Simulation summary

zinc-blende MgSe by r2SCAN => average lattice thermal conductivity at 300 K 26.59 W/(m K), mean phonon thermal conductivity κ_ph at 300 K, excluding phonon-isotope scattering 29.54 W/(m K)
RbCl2F (space group P4/mmm, tetragonal) by LDA => elastic constant C11 38.49 GPa, elastic constant C12 21.59 GPa, elastic constant C13 7.84 GPa, elastic constant C33 124.3 GPa, elastic constant C44 -0.86 GPa
Al5As2Bi3 (space group R3m, rhombohedral) by optB88-vdW (remark: doubtful: it includes the strain energy of another functional's geometry) => E_form -0.17 eV atom⁻¹
CsKLi2ZrSe4 (space group P2, monoclinic) by r2SCAN => average volume per atom 31.0 Å3/atom